EuGe2-type BaSi2 (+1.5% equibiaxial strain in (11-20), other strain components zero) was studied in PBEsol, where its density of states within about 0.2 eV of the Fermi energy equals 0.358 states/eV per atom, its mean Fermi speed equals 5.789 10⁵ m/s, its strain energy equals 4.284 meV atom⁻¹ and its average in-plane stress (tensile positive) equals 1.832 GPa. Mn4Fe2GeSi [P-4m2] (biaxially strained by -3.6% in the (001) plane) was studied in LDA, where its density of states within about 0.2 eV of the Fermi energy equals 0.619 states/eV per atom, its DOS spin polarization near EF equals 49.67 % and its maximum atom-resolved spin moment equals 2.132 μB.